ScCo3B2 [P6/mmm] / r2SCAN / magnetization M: 0.00 Bohr magnetons per atom